Relaxed structures from a DFT study of Sn on Sb's site in Al4Sb3As (P-43m)

They can include metastable forms and reference structures, such as a clean host or a free molecule. Learned potentials proposed many of the starting structures, and made any amorphous part.

A periodic cell (Al24As6Sb17Sn, net moment 1 μB), relaxed in HSE06 with forces of up to 0.12 eV/Å left:
48
Lattice="-6.0351 -6.0351 6.0351 -6.0351 6.0351 6.0351 -6.0351 0 -12.0703" pbc="T T T"
Sb -9.014 0.008 -9.046
Al -7.403 1.404 -7.434
Sb -9.086 -3.037 -6.028
As -6.024 -0.057 -5.987
Sb -9.021 2.999 -6.048
Al -10.696 -4.634 -4.622
Al -7.509 -1.489 -4.564
Al -13.437 -1.399 -4.623
Al -4.582 1.443 -4.581
Al -10.615 1.462 -4.592
Sn -12.075 -3.037 -3.04
Sb -6.038 -3.02 -2.994
Sb -9.088 -0.024 -3.012
Sb -3.015 -0.007 -3.022
Sb -12.073 3.012 -3.021
Sb -6.032 3.011 -3.019
Al -7.491 1.437 -1.459
Al -13.536 1.462 -1.456
Al -10.618 4.572 -1.456
Al -10.711 -1.409 -1.401
Al -4.585 -1.444 -1.444
Sb -9.084 -3.012 -0.02
As -12.1 0.048 0.043
As -6.03 0.004 0.004
Sb -9.047 3.013 -0.007
Al -7.492 -1.455 1.441
Al -4.564 1.45 1.449
Al -7.483 4.589 1.434
Al -13.524 -1.457 1.458
Al -10.617 1.472 1.466
Sb -6.041 -3.017 3.014
Sb -15.11 -0.002 3.001
Sb -9.056 -0.004 3.012
Sb -6.034 3.014 2.986
Al -7.485 -4.592 4.58
Al -10.616 -1.457 4.586
Al -4.58 -1.452 4.572
Al -13.539 1.445 4.577
Al -7.491 1.472 4.559
Al -4.561 4.551 4.55
Sb -9.019 -3.004 6.049
As -12.075 0.004 6.024
As -6.015 0.05 5.981
Sb -9.06 3.016 6.034
As -6.039 5.979 5.978
Al -10.624 1.447 7.485
Al -7.48 4.574 7.475
Sb -9.036 -0.01 9.03

A periodic cell (Al24As6Sb17Sn, charge +3, net moment 2 μB), relaxed in HSE06:
48
Lattice="-6.0351 -6.0351 6.0351 -6.0351 6.0351 6.0351 -6.0351 0 -12.0703" pbc="T T T"
Sb -8.965 0.044 -9.115
Al -7.519 1.312 -7.283
Sb -9.066 -2.996 -6.073
As -11.983 0.078 -6.118
Sb -9.019 3.042 -6.003
As -6.021 -0.077 -5.939
Al -10.576 -4.719 -4.786
Al -10.613 1.48 -4.568
Al -7.51 -1.515 -4.528
Al -4.623 1.434 -4.528
Sn -12.045 -3.126 -3.016
Sb -6.033 -3.025 -2.966
Sb -15.031 -0.023 -3.014
Sb -9.09 -0.023 -3.027
Sb -3.009 -0.004 -3.019
Sb -12.062 3.033 -3.022
Sb -6.045 3.023 -2.968
Al -13.507 1.482 -1.473
Al -4.571 -1.442 -1.443
Al -7.508 1.44 -1.423
Al -10.64 4.559 -1.416
Al -10.622 -1.275 -1.271
Sb -9.128 -3.069 -0.008
As -6.026 -0.001 -0.023
Sb -9.047 3.016 0.01
As -12.134 0.086 0.082
Al -7.474 -1.417 1.42
Al -4.593 1.446 1.42
Al -7.48 4.592 1.442
Al -13.523 -1.413 1.5
Al -10.598 1.489 1.498
Sb -6.008 -3.019 2.962
Sb -9.044 -0.018 3.013
Sb -6.022 3.006 2.965
Sb -15.156 0.045 3.081
Al -7.435 -4.6 4.527
Al -4.565 -1.422 4.53
Al -7.485 1.482 4.539
Al -4.545 4.522 4.525
Al -10.608 -1.424 4.612
Al -13.488 1.443 4.616
As -6.035 5.957 5.933
Sb -8.958 -3.063 6.041
Sb -9.041 3.012 6.021
As -12.058 -0.007 6.054
Al -7.463 -1.278 7.312
Al -7.45 4.558 7.447
Al -10.581 1.434 7.452

A periodic cell (Al24As6Sb17Sn, charge +2, net moment 3 μB), relaxed in HSE06 with forces of up to 0.10 eV/Å left:
48
Lattice="-6.0351 -6.0351 6.0351 -6.0351 6.0351 6.0351 -6.0351 0 -12.0703" pbc="T T T"
Al -7.53 1.36 -7.371
Sb -9.059 -2.995 -6.063
As -6.021 -0.036 -5.992
Sb -9.045 3.04 -6.024
Al -10.578 -4.672 -4.711
Al -7.495 -1.48 -4.558
Al -4.608 1.447 -4.553
Al -10.627 1.461 -4.58
Sn -12.069 -3.017 -3.022
Sb -6.033 -3.019 -2.998
Sb -15.064 -0.013 -3.018
Sb -9.073 -0.01 -3.035
Sb -3.018 -0.006 -3.024
Sb -12.071 3.025 -3.026
Sb -6.061 3.015 -2.995
Al -4.58 -1.446 -1.45
Al -13.514 1.462 -1.47
Al -7.506 1.44 -1.427
Al -10.636 4.561 -1.432
Al -10.601 -1.364 -1.331
Sb -9.07 -3.053 0.015
As -12.108 0.046 0.041
As -6.034 -0.004 -0.018
Sb -9.055 3.016 0.005
Al -7.476 -1.428 1.434
Al -4.608 1.448 1.427
Al -7.489 4.59 1.44
Al -13.531 -1.422 1.47
Al -10.609 1.472 1.474
Sb -6.011 -3.022 2.978
Sb -9.055 -0.016 3.008
Sb -2.974 0.023 2.958
Sb -6.04 3.014 2.986
Sb -15.131 0.024 3.065
Al -7.464 -4.588 4.541
Al -4.574 -1.426 4.55
Al -7.497 1.467 4.548
Al -4.575 4.556 4.545
Al -10.63 -1.432 4.587
Al -13.496 1.449 4.598
Sb -9.037 -3.054 6.006
As -12.073 -0.007 6.039
As -5.995 0.041 5.977
Sb -9.051 3.012 6.017
As -6.05 6.001 5.977
Al -7.503 -1.368 7.352
Al -10.602 1.436 7.447
Al -7.47 4.561 7.452

A periodic cell (Al24As6Sb17Sn, charge +1, net moment 2 μB), relaxed in HSE06 with forces of up to 0.12 eV/Å left:
48
Lattice="-6.0351 -6.0351 6.0351 -6.0351 6.0351 6.0351 -6.0351 0 -12.0703" pbc="T T T"
Al -7.487 1.332 -7.438
Sb -8.989 3.019 -6.059
Sb -9.111 -3.016 -6.014
As -6.013 -0.054 -6.006
Al -10.647 -4.707 -4.613
Al -7.514 -1.477 -4.565
Al -4.588 1.438 -4.575
Al -10.596 1.474 -4.591
Sn -12.036 -3.029 -3.058
Sb -6.047 -3.013 -2.999
Sb -9.057 0.012 -3.019
Sb -3.008 -0.003 -3.022
Sb -12.068 3.011 -3.019
Sb -6.013 3.004 -2.994
Al -4.586 -1.442 -1.457
Al -10.692 -1.346 -1.415
Al -7.484 1.45 -1.435
Al -13.547 1.482 -1.442
Al -10.608 4.549 -1.443
Sb -9.108 -3.019 -0.034
As -6.032 -0.005 -0.01
As -12.108 0.065 0.046
Sb -9.041 3.009 0.017
Al -7.509 -1.432 1.421
Al -4.587 1.439 1.433
Al -7.475 4.59 1.446
Al -13.493 -1.451 1.473
Al -10.62 1.476 1.477
Sb -6.052 -3.001 2.985
Sb -15.087 -0.032 3.03
Sb -9.057 -0.005 3.016
Sb -2.992 -0.024 2.969
Sb -6.023 3.008 2.988
Al -4.551 4.546 4.547
Al -7.454 -4.599 4.567
Al -10.608 -1.437 4.608
Al -4.593 -1.442 4.575
Al -13.531 1.446 4.581
Al -7.49 1.469 4.555
As -12.078 0.006 6.034
As -6 0.054 5.996
Sb -9.063 3.01 6.011
As -6.032 5.967 5.977
Sb -8.995 -3.036 6.055
Al -7.481 -1.326 7.45
Al -7.47 4.543 7.449
Al -10.631 1.463 7.464
Sb -9.067 0.035 9.053

A periodic cell (Al24As6Sb17Sn, charge +1), relaxed in DD-RSH-CAM:
48
Lattice="-6.0351 -6.0351 6.0351 -6.0351 6.0351 6.0351 -6.0351 0 -12.0703" pbc="T T T"
Sb -8.995 0.009 -9.062
Al -10.57 4.538 -7.525
Al -7.418 1.37 -7.377
Sb -9.111 -3.018 -6.051
As -6.026 -0.085 -5.958
Sb -8.997 3.015 -6.032
Al -10.68 -4.672 -4.698
Al -7.536 -1.496 -4.561
Al -13.397 -1.299 -4.642
Al -4.603 1.428 -4.568
Al -10.604 1.49 -4.602
Sn -12.075 -3.126 -3.037
Sb -6.058 -3.022 -2.989
Sb -15.056 0.003 -3.03
Sb -9.093 -0.001 -3.024
Sb -3.015 -0.007 -3.025
Sb -12.071 3.017 -3.024
Al -4.596 -1.439 -1.452
Al -10.743 -1.304 -1.398
Al -7.491 1.445 -1.448
Al -13.544 1.492 -1.45
Al -10.625 4.564 -1.438
Sb -9.156 -3.026 -0.061
As -6.029 0.004 -0.008
Sb -9.041 3.011 0.003
As -12.139 0.082 0.069
Al -7.515 -1.443 1.405
Al -4.556 1.439 1.443
Al -7.471 4.593 1.437
Al -13.522 -1.442 1.492
Al -10.618 1.483 1.478
Sb -12.048 -3.014 3.043
Sb -6.055 -3.016 2.98
Sb -15.137 0.001 3.016
Sb -9.054 -0.006 3.009
Sb -6.014 3.009 2.974
Al -4.586 -1.441 4.53
Al -7.49 1.483 4.544
Al -7.467 -4.605 4.559
Al -10.59 -1.443 4.616
Al -13.547 1.44 4.578
As -5.972 0.083 5.949
As -6.041 5.949 5.944
As -12.077 0.003 6.028
Sb -9.066 3.013 6.018
Sb -8.949 -3.021 6.085
Al -10.619 1.446 7.468
Al -7.478 4.566 7.459

A periodic cell (Al24As6Sb17Sn, charge -1), relaxed in DD-RSH-CAM:
48
Lattice="-6.0351 -6.0351 6.0351 -6.0351 6.0351 6.0351 -6.0351 0 -12.0703" pbc="T T T"
Sb -9.056 -0.014 -9.043
Al -10.619 -1.455 -7.471
Al -7.445 1.46 -7.513
Sb -9.052 2.997 -6.052
Sb -9.051 -3.037 -6.035
As -6.047 -0.019 -6.027
Al -10.654 -4.567 -4.567
Al -13.482 -1.47 -4.576
Al -7.493 -1.461 -4.583
Al -4.58 1.442 -4.605
Al -10.616 1.451 -4.59
Sn -12.071 -3.015 -3.022
Sb -6.043 -3.02 -3.003
Sb -9.05 -0.001 -3.009
Sb -3.018 -0.005 -3.023
Sb -12.071 3.014 -3.023
Al -10.656 -1.466 -1.472
Al -13.52 1.448 -1.455
Al -7.476 1.453 -1.464
Al -10.623 4.593 -1.456
Al -4.586 -1.451 -1.446
Sb -9.05 -3.002 -0.003
As -12.063 0.014 0.004
As -6.035 0.002 -0.001
Sb -9.054 3.015 -0.009
Al -13.52 -1.458 1.425
Al -1.445 -1.443 1.444
Al -4.567 1.44 1.442
Al -7.483 4.583 1.438
Al -7.481 -1.456 1.454
Al -10.631 1.461 1.452
Sb -12.064 -3.018 2.998
Sb -6.043 -3.02 3.032
Sb -15.083 -0.012 2.994
Sb -9.053 0.008 3.012
Sb -6.028 3.015 2.995
Al -7.487 -4.598 4.599
Al -10.623 -1.454 4.576
Al -13.538 1.44 4.586
Al -7.475 1.46 4.574
Sb -9.055 -3.005 6.03
As -12.071 0.002 6.029
As -6.041 0.015 6.021
Sb -9.053 3.015 6.035
As -6.021 6.018 6.019
Al -10.629 1.454 7.492
Sb -9.051 -0.002 9.03
Al -10.609 -1.458 10.606

A periodic cell (Al24As6Sb17Sn, net moment 1 μB), relaxed in DD-RSH-CAM with forces of up to 0.12 eV/Å left:
48
Lattice="-6.0351 -6.0351 6.0351 -6.0351 6.0351 6.0351 -6.0351 0 -12.0703" pbc="T T T"
Sb -9.015 0.007 -9.046
Al -7.404 1.403 -7.433
Sb -9.086 -3.037 -6.029
As -6.024 -0.057 -5.986
Sb -9.022 2.999 -6.048
Al -10.695 -4.634 -4.623
Al -7.508 -1.489 -4.564
Al -13.437 -1.397 -4.624
Al -4.583 1.442 -4.582
Al -10.616 1.462 -4.592
Sn -12.076 -3.038 -3.038
Sb -6.038 -3.02 -2.992
Sb -9.087 -0.023 -3.013
Sb -3.016 -0.007 -3.022
Sb -12.073 3.013 -3.021
Sb -6.031 3.012 -3.02
Al -7.49 1.437 -1.459
Al -13.535 1.462 -1.455
Al -10.619 4.573 -1.455
Al -10.71 -1.407 -1.401
Al -4.586 -1.443 -1.443
Sb -9.084 -3.012 -0.02
As -12.1 0.049 0.043
As -6.03 0.004 0.004
Sb -9.047 3.013 -0.007
Al -7.491 -1.454 1.44
Al -4.565 1.449 1.448
Al -7.482 4.59 1.433
Al -13.523 -1.457 1.457
Al -10.618 1.472 1.465
Sb -6.042 -3.018 3.014
Sb -15.11 -0.002 3.001
Sb -9.055 -0.003 3.012
Sb -6.034 3.014 2.984
Al -7.484 -4.594 4.58
Al -10.617 -1.456 4.586
Al -4.581 -1.452 4.573
Al -13.539 1.443 4.578
Al -7.49 1.472 4.559
Al -4.562 4.551 4.551
Sb -9.019 -3.005 6.049
As -12.074 0.004 6.024
As -6.014 0.051 5.98
Sb -9.061 3.016 6.034
As -6.039 5.978 5.978
Al -10.625 1.447 7.485
Al -7.479 4.575 7.474
Sb -9.036 -0.01 9.031

A periodic cell (Al24As6Sb17Sn, charge +3, net moment 2 μB), relaxed in DD-RSH-CAM with forces of up to 0.11 eV/Å left:
48
Lattice="-6.0351 -6.0351 6.0351 -6.0351 6.0351 6.0351 -6.0351 0 -12.0703" pbc="T T T"
Sb -8.96 0.043 -9.112
Al -7.489 1.341 -7.305
Sb -9.066 -3.003 -6.071
Sb -9.019 3.041 -6.004
As -6.016 -0.072 -5.943
Al -10.611 -4.689 -4.759
Al -10.613 1.476 -4.574
Al -7.508 -1.505 -4.538
Al -4.615 1.434 -4.533
Sn -12.049 -3.089 -3.016
Sb -6.028 -3.025 -2.972
Sb -15.028 -0.03 -3.015
Sb -9.091 -0.025 -3.027
Sb -3.007 -0.007 -3.019
Sb -12.06 3.029 -3.023
Sb -6.052 3.018 -2.974
Al -13.508 1.479 -1.468
Al -4.572 -1.438 -1.44
Al -7.505 1.43 -1.422
Al -10.64 4.562 -1.412
Al -10.647 -1.303 -1.29
Sb -9.112 -3.066 -0.005
As -6.022 -0.003 -0.019
Sb -9.042 3.013 0.007
As -12.127 0.087 0.077
Al -7.469 -1.418 1.423
Al -4.594 1.444 1.426
Al -7.477 4.592 1.443
Al -13.522 -1.404 1.494
Al -10.598 1.488 1.492
Sb -6 -3.024 2.965
Sb -9.046 -0.019 3.012
Sb -6.026 3.005 2.974
Sb -15.162 0.045 3.079
Al -7.441 -4.598 4.533
Al -4.56 -1.416 4.535
Al -7.485 1.475 4.546
Al -4.549 4.534 4.536
Al -10.613 -1.428 4.608
Al -13.484 1.44 4.614
As -6.039 5.964 5.938
Sb -8.976 -3.063 6.036
As -5.954 0.072 5.954
Sb -9.045 3.006 6.024
As -12.062 -0.014 6.052
Al -7.443 -1.309 7.328
Al -7.45 4.562 7.443
Al -10.585 1.423 7.451

A periodic cell (Al24As6Sb17Sn, charge +2, net moment 3 μB), relaxed in DD-RSH-CAM:
48
Lattice="-6.0351 -6.0351 6.0351 -6.0351 6.0351 6.0351 -6.0351 0 -12.0703" pbc="T T T"
Al -7.525 1.363 -7.373
Sb -9.059 -2.997 -6.063
As -6.022 -0.036 -5.991
Sb -9.045 3.038 -6.024
Al -10.583 -4.669 -4.709
Al -7.494 -1.48 -4.558
Al -4.609 1.446 -4.555
Al -10.628 1.459 -4.58
Sn -12.069 -3.016 -3.022
Sb -6.033 -3.019 -2.996
Sb -15.064 -0.014 -3.02
Sb -9.073 -0.011 -3.034
Sb -3.018 -0.005 -3.023
Sb -12.071 3.025 -3.026
Sb -6.061 3.015 -2.996
Al -13.513 1.461 -1.47
Al -4.58 -1.444 -1.449
Al -7.505 1.438 -1.427
Al -10.637 4.563 -1.431
Al -10.605 -1.366 -1.333
Sb -9.069 -3.052 0.014
As -12.107 0.047 0.042
As -6.034 -0.004 -0.018
Sb -9.055 3.016 0.004
Al -7.475 -1.428 1.433
Al -4.608 1.447 1.426
Al -7.489 4.591 1.44
Al -13.531 -1.42 1.468
Al -10.61 1.472 1.474
Sb -6.011 -3.022 2.979
Sb -9.055 -0.017 3.008
Sb -2.974 0.023 2.959
Sb -6.04 3.014 2.985
Sb -15.132 0.024 3.064
Al -7.463 -4.588 4.544
Al -7.496 1.466 4.549
Al -4.576 4.556 4.545
Al -10.631 -1.432 4.587
Al -4.574 -1.425 4.552
Al -13.496 1.447 4.598
Sb -9.038 -3.053 6.007
As -12.073 -0.007 6.038
As -5.995 0.042 5.977
Sb -9.05 3.011 6.018
As -6.049 6 5.976
Al -7.499 -1.37 7.353
Al -10.603 1.434 7.447
Al -7.47 4.563 7.451

A periodic cell (Al24As6Sb17Sn, charge +1), relaxed in DD-RSH-CAM with forces of up to 0.10 eV/Å left:
48
Lattice="-6.0351 -6.0351 6.0351 -6.0351 6.0351 6.0351 -6.0351 0 -12.0703" pbc="T T T"
Al -7.484 1.332 -7.439
Sb -8.989 3.017 -6.059
Sb -9.111 -3.017 -6.014
As -6.014 -0.056 -6.005
Al -10.649 -4.706 -4.613
Al -7.514 -1.477 -4.565
Al -4.589 1.437 -4.578
Al -10.597 1.474 -4.592
Sn -12.039 -3.029 -3.057
Sb -6.047 -3.013 -2.998
Sb -9.057 0.011 -3.018
Sb -3.008 -0.002 -3.022
Sb -12.068 3.011 -3.019
Sb -6.013 3.003 -2.995
Al -4.586 -1.441 -1.457
Al -10.694 -1.347 -1.414
Al -7.483 1.449 -1.434
Al -13.547 1.481 -1.441
Al -10.609 4.551 -1.442
Sb -9.107 -3.017 -0.033
As -6.032 -0.005 -0.011
As -12.108 0.066 0.047
Sb -9.041 3.009 0.017
Al -7.507 -1.431 1.421
Al -4.587 1.438 1.432
Al -7.474 4.591 1.445
Al -13.493 -1.45 1.471
Al -10.62 1.476 1.477
Sb -6.053 -3.001 2.985
Sb -15.087 -0.032 3.03
Sb -9.058 -0.005 3.016
Sb -2.991 -0.024 2.97
Sb -6.023 3.008 2.987
Al -4.551 4.546 4.547
Al -7.454 -4.599 4.569
Al -10.609 -1.436 4.609
Al -4.594 -1.441 4.577
Al -13.53 1.446 4.582
Al -7.489 1.469 4.554
As -12.079 0.006 6.034
As -6 0.056 5.995
Sb -9.063 3.009 6.011
As -6.031 5.965 5.976
Sb -8.997 -3.036 6.054
Al -7.478 -1.327 7.448
Al -7.469 4.544 7.448
Al -10.632 1.463 7.465
Sb -9.066 0.034 9.051
